Calculated properties

Crystal & Space group & Theory & Re ε$_{r}$ at 633 nm wavelength & Imaginary part of the relative permittivity at 633 nm \\
\hline
LaNi3PdGa & P2/m & r2SCAN & -7.7 & 22 \\